First-principles data

NaSc7Hf2N10 in R3m was studied in LDA, where its ρ_calc equals 6.16 g/cc, its E_compound − E_competing phases equals 40 meV atom⁻¹ and its total DOS at the Fermi energy equals 0.03 per eV per atom.
Within r2SCAN, Cu17AlP9 in I-4m2 is found to have a ρ_calc of 6.25 g/cc, an E_compound − E_competing phases of 20 meV atom⁻¹, a cohesive energy of 3.86 eV atom⁻¹ and a total DOS at the Fermi energy of 0.37 per eV per atom.
Within r2SCAN, Ni₆RhZn₃Ga₂ in P1, triclinic is found to have a ρ_calc of 9.28 g/cc, an E_compound − E_competing phases of 44 meV atom⁻¹, a cohesive energy of 3.93 eV atom⁻¹ and a total DOS at the Fermi energy of 0.41 per eV per atom.
Within r²SCAN+rVV10, MgAl3As3Te in P3m1 is found to have a ρ_calc of 3.82 g/cc and a cohesive energy of 3.72 eV atom⁻¹.
Mg₆NiFeO₈ in I4/mmm, tetragonal was studied in r²SCAN+U, where its ρ_calc equals 4.29 g/cc and its E_compound − E_competing phases equals 15 meV atom⁻¹.
Within r²SCAN+U, LiNi₈Ga₃O₁₆ in C2, monoclinic is found to have a ρ_calc of 5.70 g/cc, an E_compound − E_competing phases of 28 meV atom⁻¹ and a total DOS at the Fermi energy of 0.05 per eV per atom.
Within r²SCAN+rVV10, CsHf6Te2 in I4/mmm is found to have a ρ_calc of 10.57 g/cc, an E_compound − E_competing phases of 77 meV atom⁻¹, a cohesive energy of 5.54 eV atom⁻¹ and a total DOS at the Fermi energy of 0.74 per eV per atom.
Ca₁₅NiO₁₆ in Immm, orthorhombic was studied in r²SCAN0, where its ρ_calc equals 3.57 g/cc and its E_compound − E_competing phases equals 26 meV atom⁻¹.
PtAlGeIrTe2 in P21/c was studied in r²SCAN+D4, where its ρ_calc equals 10.07 g/cc and its E_compound − E_competing phases equals 77 meV atom⁻¹.
Ba₂₆EuGe₁₂O₃ in I4/m, tetragonal was studied in r2SCAN, where its ρ_calc equals 5.10 g/cc, its E_compound − E_competing phases equals 40 meV atom⁻¹ and its cohesive energy equals 3.55 eV atom⁻¹.
NaCu₅As₂S₈ in Pm, monoclinic was studied in r2SCAN, where its ρ_calc equals 4.05 g/cc, its E_compound − E_competing phases equals 45 meV atom⁻¹ and its cohesive energy equals 3.48 eV atom⁻¹.
Within r2SCAN, ZrOSe in P2₁3, cubic is found to have a ρ_calc of 6.19 g/cc, an E_compound − E_competing phases of 34 meV atom⁻¹ and a cohesive energy of 6.31 eV atom⁻¹.
Na4TeO5 in P-1 was studied in r²SCAN+rVV10, where its ρ_calc equals 4.16 g/cc, its E_compound − E_competing phases equals -87 meV atom⁻¹ and its cohesive energy equals 3.87 eV atom⁻¹.
Within r²SCAN+rVV10, BiAlTe₃ in P2₁/m, monoclinic is found to have a ρ_calc of 5.91 g/cc, an E_compound − E_competing phases of 46 meV atom⁻¹ and a cohesive energy of 3.11 eV atom⁻¹.
TaIr₄Ge in P2₁/m, monoclinic was studied in r2SCAN, where its ρ_calc equals 18.99 g/cc, its cohesive energy equals 7.24 eV atom⁻¹ and its total DOS at the Fermi energy equals 0.312 per eV per atom.
Li₂ScZrPd₂ in P4mm, tetragonal was studied in r2SCAN, where its ρ_calc equals 5.68 g/cc, its cohesive energy equals 3.96 eV atom⁻¹ and its total DOS at the Fermi energy equals 0.431 per eV per atom.
Within r²SCAN+rVV10, LiSr₃AlAs₂Se₂ in P2/m, monoclinic is found to have a ρ_calc of 4.29 g/cc, an E_compound − E_competing phases of 7 meV atom⁻¹ and a cohesive energy of 4.16 eV atom⁻¹.
Within SCAN, Ba₄Ru₆O₁₉ in I23, cubic is found to have a ρ_calc of 5.83 g/cc.
As measured, CoTe (B8, P63/mmc) has a density of 8.77 g/cm³. CoTe in P4/nmm, tetragonal was studied in r²SCAN+rVV10, where its ρ_calc equals 7.04 g/cc, its E_compound − E_competing phases equals 149 meV atom⁻¹, its cohesive energy equals 3.74 eV atom⁻¹ and its total DOS at the Fermi energy equals 0.68 per eV per atom.
Hf₂Zr₃Ge₅ in I4/mmm, tetragonal was studied in r2SCAN, where its ρ_calc equals 8.16 g/cc, its E_compound − E_competing phases equals 26 meV atom⁻¹, its cohesive energy equals 5.70 eV atom⁻¹ and its total DOS at the Fermi energy equals 0.21 per eV per atom.
Within r2SCAN, Mg₂Hf₂HgB₇ in P-3m1, trigonal is found to have a ρ_calc of 8.45 g/cc, an E_compound − E_competing phases of 24 meV atom⁻¹, a cohesive energy of 5.60 eV atom⁻¹ and a total DOS at the Fermi energy of 0.13 per eV per atom.
Within r2SCAN, Zn₃Be₄O₇ in P2₁, monoclinic is found to have a ρ_calc of 4.72 g/cc, an E_compound − E_competing phases of 32 meV atom⁻¹ and a cohesive energy of 5.19 eV atom⁻¹.
Within r²SCAN+rVV10, Cd₂ZnBeS₄ in I-4, tetragonal is found to have a ρ_calc of 4.36 g/cc, an E_compound − E_competing phases of 20 meV atom⁻¹ and a cohesive energy of 3.49 eV atom⁻¹.
Ti₅N₆ in Cmc2₁, orthorhombic was studied in r2SCAN, where its ρ_calc equals 4.76 g/cc, its E_compound − E_competing phases equals 113 meV atom⁻¹, its cohesive energy equals 6.44 eV atom⁻¹ and its total DOS at the Fermi energy equals 0.33 per eV per atom.